Calculated properties

compound; symmetry; case; theory; remark; result; measured
Ni3Sn2Bi2; C2/m; -1% (010) biaxial strain; LDA; doubtful: the k-mesh, or the interpolation on it, may be too coarse; mean density of states in a window of roughly ±0.2 eV centred on EF 0.434 states/eV per atom; -
BVO4; I-4; external pressure of 2 GPa; MS2; doubtful; average electron effective mass 4.16 m_0; -
HfTiSn2S8; C2/m; -; r2SCAN; -; "a-axis lattice constant 12.48 Å; b-axis length 7.337 Å; unit-cell edge length c 7.141 Å; volumetric mass density 4.388 g cm⁻³; mean NN distance 2.498 Å; angle between the a and c axes of the conventional cell 123.5 °"; -
AlBN2; P3m1; -; LDA; -; computed Eg 1.85 eV; -
chalcopyrite copper gallium diselenide; -; -; PET-OMAD-S (machine-learned potential); without LO-TO splitting; highest phonon wavenumber at q = 0 (without LO–TO splitting) 239 1/cm; highest zone-centre phonon 273 cm⁻¹ (chalcopyrite, single crystal, E mode, Raman)
KBiTi2O6; Fm-3m; external pressure of 8 GPa; PBE+SOC; doubtful; average electron effective mass 0.33 m_0; -
In3Cu5O4; C2; -; PBEsol; -; cell volume per atom 15.7 A^3/atom; -
Ga3NPAs; Imm2; -; PBEsol; -; "isotropic shear modulus μ (Hill approximation) 53.79 GPa; isotropic Young's modulus in the Voigt–Reuss–Hill (VRH) scheme 136.2 GPa; Poisson's ratio (Voigt–Reuss–Hill average) 0.267; empirically estimated Vickers hardness 8.122 GPa; polycrystalline longitudinal sound velocity 5.708 km s⁻¹; aggregate shear-wave velocity VS 3.221 km s⁻¹"; -
ZrPtS4; -; sheet, -1% uniaxial strain in its plane, at right angles to a shortest lattice vector; HSE06@PBE; -; computed Eg 1.42 eV; -
SnTi2O6; C2; +1% (001) biaxial strain; B3LYP+D3(BJ)-ATM; -; computed Eg 5.56 eV; -
TiVO4; Pc; +1.5% (010) biaxial strain; PBEsol; -; "mean density of states in a window of roughly ±0.4 eV centred on EF 0.360 states/eV per atom; maximum atom-resolved spin moment 0.941 μB; ΔE vs. the undeformed cell 3.261 meV per atom; average in-plane stress (tensile positive) 3.933 GPa"; -
Sc2InAl2N5; R-3m; +1.5% shear strain between [11-20] and [1-100]; PBE; -; computed Eg 0.88 eV; -